{"compound": "Zn3MgS3Te", "space_group": "P3m1, trigonal", "method": "PBEsol", "lowest optical phonon at the zone centre (negative if imaginary) [cm⁻¹]": 42.17}